r2SCAN+rVV10 run on TlPb2LaSe4 (space group P2/m) finished: atomic volume = 29.8 Å³/atom